DFT results

SCAN+rVV10 run on MnFeGe (Pmmn), +2.4% biaxial strain in the (001) plane, other dimensions held finished: density of states within about 0.2 eV of the Fermi energy = 0.479 states/eV per atom, spin polarisation near the Fermi level = -36.03 %, maximum site-projected spin moment = 3.279 μB
DFT-PBEsol run on Si₄C₃Ge (Pm) finished: density of states within about 0.2 eV of the Fermi energy = 0.134 states/eV per atom
DFT-PBEsol run on V₂Nb₂B₃ (C2/m), fixed Nb₂V₂C₃ cell finished: density of states within about 0.2 eV of the Fermi energy = 0.399 states/eV per atom
DFT-PBEsol run on MoTi₃C₄ (I4/mmm) finished: density of states within about 0.2 eV of the Fermi energy = 0.295 states/eV per atom, Hill shear modulus = 218.8 GPa, VRH Young's modulus = 526.9 GPa, C11 = 650.5 GPa, C12 = 128.2 GPa, C13 = 120.0 GPa
DFT-r2SCAN run on Hf₄C₂AsSe (P6̄m2), (0001) in-plane biaxial strain of -1.5% finished: density of states within about 0.2 eV of the Fermi energy = 0.288 states/eV per atom, E(ε) − E(0) = 7.647 meV/atom, average of the two in-plane principal stresses (tension taken as positive) = -5.148 GPa
DFT-HSE06 run on Pd₂S (P6₃/mmc) finished: density of states within about 0.2 eV of the Fermi energy = 0.416 states/eV per atom
DFT-PBEsol run on Ti6RuTeSe (P-6), on the lattice of Zr6RuTeSe finished: density of states within about 0.2 eV of the Fermi energy = 1.234 states/eV per atom
DFT-PBEsol run on ZnNbF6 (Fm-3m), -1% biaxial strain in the (001) plane (remark: doubtful: the average over energy may be far from the value at the Fermi level itself, and can even change the other way) finished: density of states within about 0.2 eV of the Fermi energy = 1.807 states/eV per atom
rMGGAC run on Ni₂PdSi₂ (I4/mmm) finished: density of states within about 0.2 eV of the Fermi energy = 0.617 states/eV per atom
DFT-PBEsol run on SnZr₃ (P6₃/mmc) finished: density of states within about 0.2 eV of the Fermi energy = 0.842 states/eV per atom
DFT (LDA) run on Pt₃V₂ (Immm) finished: density of states within about 0.2 eV of the Fermi energy = 0.841 states/eV per atom
r²SCAN+rVV10 run on PtC (R3̄m), fixed PtB cell finished: density of states within about 0.2 eV of the Fermi energy = 0.367 states/eV per atom, mean Fermi speed = 5.669 10⁵ m/s